DFT results

Q: What does LDA give for ordered ZrS₁.₅Te₀.₅ in P3m1 (biaxial ε_∥ = +1%, (0001) plane)?
A: The density of states within about 0.2 eV of the Fermi level is 0.252 states/eV per atom.

Q: What does r²SCAN give for CuMoNbTi in F4̄3m (biaxial ε_∥ = -1%, (001) plane)?
A: The density of states within about 0.2 eV of the Fermi level is 0.940 states/eV per atom, the mean Fermi velocity is 3.457 10⁵ m/s, the energy relative to the unstrained cell is 1.496 meV/atom and the mean in-plane stress, positive in tension is -1.603 GPa.